| compound | case | theory | remark | lg(r_net / s⁻¹) per site, competing pathways excluded, T = 150 °C | lg(r_net / s⁻¹) per site, competing pathways excluded, T = 250 °C | lg(r_net / s⁻¹) per site, competing pathways excluded, T = 350 °C |
|---|---|---|---|---|---|---|
| SiOCH model surface of methylated a-SiO₂ (2.8 Si-CH₃/nm², 1.4 OH/nm²) | reaction O-H* + Ru(EtCp)(dmpd) → O-Ru(EtCp)* + Hdmpd (Ru(EtCp)(dmpd) = (2,4-dimethylpentadienyl)(ethylcyclopentadienyl)ruthenium) at a full inhibitor layer of acetic acid (bound by AcOH + OH* → C2H3O2* + H2O; 0.7 per nm²), supercell area 1.45 nm², p_gas = 10 Pa | transition-state theory on r2SCAN+rVV10 | not checked against measurements; one patch of a glass that a learned potential made; the slab may have a lower form; the top may be a constrained point on the way into the layer; with estimated vibrations | -15.8 | -11.9 | -9.4 |